We ran ωB97X-D3(BJ) on the transition state of the gas-phase silylation Rh(acac)(cod) + SiHCl3 → Rh(SiCl3)(cod) + Hacac (singlet path, step 2 of 2; Hacac: acetylacetone (enol), acac: acetylacetonate, cod: 1,5-cyclooctadiene) and found that its H–O distance (bond formed in the reaction) is 1.83 Å and its Mayer bond order of the new H–O bond made by the reaction is 0.05. When a Zn atom (bonded to 4 O at 1.95 to 2.00 Å) (the lower in coupling of 2 such) in amorphous In-Zn oxide (In:Zn = 1:3) (defect-free, quenched sample 7) is calculated with r²SCAN (remark: such values missed their lab check; a learned potential made the glass), the ⁶⁷Zn quadrupolar coupling constant C_Q is -6.6 MHz and the asymmetry parameter of the nuclear quadrupole interaction is 0.27. We ran HSE06 at r2SCAN's lattice on a B_{Al}-V_{Al} pair in wurtzite AlN (charge -2, C1 symmetry, atom: the defect's B, with 4 N as neighbours) and found that its Einstein frequency along the stiffest axis (all other atoms fixed) is 742 1/cm. When the reaction CH3C(CH)CH* → CH3C(C)CH* + H* on Al/Cu-terminated θ-CuAl2(101) is calculated with rev-vdW-DF2, the C-H separation at the saddle point for the dissociating bond is 1.63 Å, the magnitude of the imaginary vibrational wavenumber at the saddle point, slab kept rigid is 1075 1/cm, the q_ads(TS), net Bader charge is -2.64 e and the ZPE correction to Ea,fwd is -0.20 eV. We ran r2SCAN+rVV10 on a freestanding (001)-oriented monoclinic Hf0.5Zr0.5O2 (P21/c) thin film with a thickness of 6 cation layers (Hf and Zr in alternate planes, 2×1 cell, bare, doped with 2 N for O and 1 O vacancy per 53 Å² cell, dopants in the second cation layer at the face with the lower vacuum level before doping) (remark: not checked against measurements) and found that its layer-resolved mean bond-vector change on doping, cation layer 1 from the higher-E_vac face of the pristine film is 0.04 Å, its layer-resolved mean bond-vector change on doping, cation layer 2 from the higher-E_vac face of the pristine film is 0.06 Å, its layer-resolved mean bond-vector change on doping, cation layer 3 from the higher-E_vac face of the pristine film is 0.09 Å, its layer-resolved mean bond-vector change on doping, cation layer 4 from the higher-E_vac face of the pristine film is 0.32 Å, its layer-resolved mean bond-vector change on doping, cation layer 5 from the higher-E_vac face of the pristine film is 0.21 Å and its layer-resolved mean bond-vector change on doping, cation layer 6 from the higher-E_vac face of the pristine film is 0.07 Å. When the aqueous half-reaction [Cu(NH3)5(H2O)]³⁺ + e⁻ ⇌ [Cu(NH3)5]²⁺ + H2O is calculated with ωB97M-V/SMD//B3LYP-D4 with 12 explicit outer waters (remark: the method's mean absolute error on like measurements is 0.19 V), the standard electrode potential relative to the standard hydrogen electrode (SHE) is 2.08 V. We ran r2SCAN+rVV10 on monolayer PbS (SnS type) (undisplaced configuration, lattice relaxed independently) (remark: not checked against measurements; it has no polar well) and found that its E − E_polar is 0.00 meV per 4-atom cell. We ran r²SCAN on Ge segregated at the Σ9 (114)[1-10] symmetric tilt grain boundary in fcc Rh (solute on the Rh site 1.1 Å away from the interface plane, boundary area of 1.23 nm² per solute atom) (remark: this method missed its lab check) and found that its segregation energy relative to a substitutional site in bulk Rh (negative = favorable segregation) is -0.26 eV. When the etch step (*Si)(*SiH)2Si(OCH3) + HCl(g) → (*Si)(*SiH)SiCl(OCH3) + *SiH2 (HCl breaking the Si-Si chain bond) on Si(110) with a single hydrogen atom chemisorbed on each first-layer silicon atom (in-plane cell area of 1.25 nm²) is calculated with transition-state theory on RPBE//r2SCAN+rVV10 (remark: r2SCAN+rVV10 missed its lab check on barriers), the log10 of the reaction rate per free site in s⁻¹ from the gas phase at 1 Torr and 25 °C is -27.5, the log10 of the reaction rate per free site in s⁻¹ from the gas phase at 1 Torr and 250 °C is -14.4 and the log10 of the reaction rate per free site in s⁻¹ from the gas phase at 1 Torr and 600 °C is -7.3. When a bilayer of H-MoSeTe (Se-Mo-Te from the bottom) sliding from AbA BaB to AbA CbC stacking (site letters run upward through the stack, cations lowercase and anions uppercase) is calculated with HSE06-D3(BJ) on r2SCAN+rVV10 geometries (remark: not checked against measurements), the electrostatic potential step change (top − bottom, in vacuum) is -39.7 mV and the switchable 2D polarisation (half the magnitude of the change in vertical dipole per unit area) is 0.176 pC/m. When Ga replacing Hf near the interface of an amorphous HfO2 layer on amorphous InGaZn4O7 (6.0 Å deep in the a-HfO2 layer measured from interface 2, bonded to 6 O) is calculated with r²SCAN (remark: one site in one model; a metastable level in HSE06; the glass itself may hold the carrier; a charge may be bound only by the small cell; the same calculation in HSE06 missed its lab check), the thermodynamic charge-state transition energy (0/-1) measured from the valence band top of amorphous InGaZn4O7 is 0.50 eV. When a Ga atom (bonded to 4 O; 3.47 Å from the defect) at interstitial H (charge -1; as a hydroxyl; nearest metals In at 2.5 Å, Ga at 2.6 Å, Ga at 2.6 Å, In at 3.0 Å and Ga at 3.2 Å) in amorphous In-Ga mixed oxide with a molar In-to-Ga ratio of 1:5 is calculated with r²SCAN (remark: not checked against measurements; a learned potential made the glass; metals trap two of the electrons, and in HSE06 such forms are almost never as stable as charge +1; without the cell's charged background, about 0.2 eV higher per unit of positive charge; with the core hole its sign may differ), the initial-state Ga 1s core-level binding energy shift relative to the Ga average in the defect-free film is 0.76 eV and the Ga 1s binding energy shift in the initial-state approximation, relative to the same atom without the defect is 0.14 eV. When adsorbed CO on β-Si3N4(0001) terminated with 6.0 Cl plus 6.0 NH per nm² (molecular adsorption, coverage 0.67 nm⁻²) is calculated with r2SCAN+rVV10, the deformation energy of the surface is 0.00 eV, the deformation energy of the adsorbate is 0.00 eV, the ΔE_int of the deformed adsorbate and slab is -0.09 eV, the nonlocal correlation contribution to the adsorption energy (dispersion) is -0.07 eV, the ΔZPE of adsorption is 0.01 eV and the highest harmonic vibrational frequency of the adsorbate is 2193 1/cm. We ran PBE0-D3(BJ)//ωB97X-D3(BJ) on the gas-phase dissociative electron attachment e⁻ + NbCl5(thf) → NbCl4(thf)⁻ + Cl (thf: tetrahydrofuran) (remark: not checked against measurements) and found that its thermochemical threshold at 0 K is 0.81 eV. We ran rev-vdW-DF2 on the loss of one H atom from adsorbed WO(C2H5)F3 to the W(110) surface, leaving WO(C2H4)F3* and H* and found that its C-H separation at the saddle point for the dissociating bond is 1.56 Å, its magnitude of the imaginary vibrational wavenumber at the saddle point, slab kept rigid is 961 1/cm, its q_ads(TS), net Bader charge is -1.79 e and its ZPE correction to Ea,fwd is -0.21 eV. When Au migration by the interstitial mechanism in alpha-Al2O3 (space group R-3c) (path: the lowest for long-range travel, charge +1) is calculated with GGA-PBEsol (remark: not checked against measurements), the lowest eigenvalue of the saddle-point elastic dipole tensor relative to the orientation-averaged ground state (positive for lattice expansion) is -9.2 eV, the middle eigenvalue of ΔP = P_saddle − ⟨P_ground state⟩, with ⟨ ⟩ the average over orientations (positive for lattice expansion) is -1.5 eV and the largest eigenvalue of ΔPij = Pij(saddle) − ⟨Pij(ground state)⟩ averaged over orientations (positive for lattice expansion) is 10.7 eV.